DFT results

Q: What does the study of a defect (r²SCAN, against HSE06's band edges) give for interstitial Cl in pyrochlore Lu2Ge2O7 (Fd-3m)?
A: The defect's formation energy in mid-gap, under the growth that favours it is 8.43 eV and the mid-gap cost of interstitial Cl from its element is 7.23 eV.

Q: What does r²SCAN+rVV10 give for K5RbSi12O27 (P321)?
A: The net moment is 0.00 μB per atom.